Calculations on interstitial H in alpha-Al2O3 (R-3c) (charge 0, spin 1/2, about S6 symmetry, nucleus: Al with 6 O at 1.85 to 1.97 Å, 5.51 Å from the atom with the most spin, mean of 6 alike) with HSE06 (remark: this charge is never the stable one; the isotropic part lacks core polarization) yield a ²⁷Al principal hyperfine constant Aii (smallest in magnitude) of 1.06 MHz, an intermediate-magnitude principal component of A(²⁷Al) of 1.09 MHz and a principal ²⁷Al hyperfine coupling of largest magnitude of 1.48 MHz.